Computed values

distrontium stannate (space group P4_2/ncm), lutetium substitutional on strontium, 1 in 8 | MACE-MPA-0 (machine-learned potential) | substitution energy E_sub -1.4 eV
Al2 La1 Pt3 (space group P6/mmm), lead substitutional on aluminum, 1 in 12 | PBEsol | N(E) within ~0.4 eV of E_F 0.391 states/eV per atom
Ag1 B1 O4 Zn2 (100) surface (space group I-42m), 7.1 Å film | HSE03 | electron affinity χ 5.4 eV
Hf6 Ti2 Zr1 (11-20) surface (space group P6/mmm), 9.7 Å film | r2SCAN | N(E) within ~0.2 eV of E_F 1.347 states/eV per atom
Ba1 O4 Sc2 (space group I4_1/amd), bromine substitutional on oxygen, 1 in 16 | PBEsol (remark: doubtful: the moment doesn't fit the electron count, so bands are partly filled on this k-mesh) | total spin magnetic moment of the cell 0.501 μ_B | maximum local spin moment 0.092 μ_B
LuAu4 (space group I4/m), (110) surface, 14.1 Å film | r2SCAN | surface energy γ 1.2 J m⁻²
Al1 Cu1 Pt2 (space group P4/mmm), tin substitutional on copper, 1 in 8 | r2SCAN | lattice constant a 3.983 angstrom | cell length c 3.547 angstrom | ⟨d⟩ from the doped site to its 12 NNs 2.790 angstrom | lattice volume change on a per-atom basis 2.321 %
Co1 P1 Te1 (100) surface (space group Pmn2_1), 9.0 Å film | PBEsol | N(E) within ~0.2 eV of E_F 0.591 states/eV per atom
VCdI4 (space group C2/m) | rVV10 | average electron effective mass 0.45 m₀
Ca1 S5 Sr4 (100) surface (space group I4/mmm), 4.2 Å film | r2SCAN | surface energy γ 0.8 J m⁻²
MgGe2I6 (space group P-1), neutral Mg vacancy, 36-atom cell, from the pure elements | HSE06 (remark: doubtful: it includes the strain energy of another functional's geometry) | formation enthalpy 4.5 eV
P1 Pt1 Tm1 (space group P-6m2) | HSE06 | calculated energy gap 0.0 eV
Cd1 Mg4 Mn3 S4 Te4 (space group Cm) | r2SCAN | formation energy -1.0 eV per atom
S2 Se2 Sn1 Ti1 (space group P3m1), phosphorus substitutional on selenium (site 3 of 4), 1 in 16 | r2SCAN (remark: doubtful: it includes the strain energy of another functional's geometry) | substitution energy E_sub 1.7 eV
La2 Sb1 Se1 (space group R-3m) | SevenNet-0 (machine-learned potential) | lowest zone-center optical phonon frequency (negative if imaginary) 75.76 1/cm
Pt8ZnIn5Ga2 (space group Amm2) | r2SCAN | mean interatomic distance between indium and its 12 nearest neighbouring atoms 2.938 angstrom
Nb1 Ni2 Ti1 Zn2, thin film exposing the (10-10) face, about 15 Å thick, with Pt for the outermost Ni | SG4 | work function φ 4.9 eV
Ga1 I5 Na4 (100) surface (space group C2/m), 19.7 Å film | HISS | calculated direct band gap 3.952 eV
Ti3VC2N2 (space group P4/mmm), neutral Ti vacancy (next to 4 C and 2 N), 32-atom cell | HISS | N(E) within ~0.4 eV of E_F 0.287 states/eV per atom
Hf4 N5 Nb1 (space group I4/m) | GAM | N(E) within ~0.2 eV of E_F 0.264 states/eV per atom
chalcopyrite ZnGeAs2 (space group I-42d) | MACE-MPA-0 (machine-learned potential) | bulk modulus B 63 GPa
MgCd3Sn2O8 (space group Imm2), In substituting for Sn, 1 in 4 | r2SCAN (remark: doubtful) | total spin magnetic moment of the cell 1 μ_B
Cu2 S1 Se1 Sr2 Te4 Y2 (space group Amm2) | B3LYP (remark: doubtful: it includes the strain energy of another functional's geometry) | excess enthalpy over a mechanical mixture of Cmcm SrYCuSeTe2 and Cmcm SrYCuSTe2 0.380 meV/atom
Hf1 In2, thin film exposing the (010) face, about 14 Å thick, with Sn for the outermost In | r2SCAN | N(E) within ~0.2 eV of E_F 0.427 states/eV per atom